Computed values

Within PBEsol, AlLaZn(100) [Imm2] (4.6 Å thick) is found to have a calculated band gap of 0.00 eV.